DFT results

According to DFT (r2SCAN), Sr₂Ti₂As₂OF₂ in I4/mmm, #139 has an electron density of states mass of 1.3 m_e, an effective density of conduction states at 300 K of 3.8e+19 per cm³, a distance to the next conduction band of its spin of 0.24 eV, a hole mass of 2.5 m_e, a hole density of states mass of 6.4 m_e and an effective density of valence states at 300 K of 4e+20 per cm³.
According to r2SCAN shifted to the HSE06 gap, Sr₄Ru₂O₉ in P321, #150 has a refractive index at long wavelengths of 2.16, an electronic permittivity of 4.66, a refractive index at 589 nm of 2.30, a birefringence at long wavelengths of 0.046, a birefringence at 589 nm of 0.041 and a Abbe number of 7.2.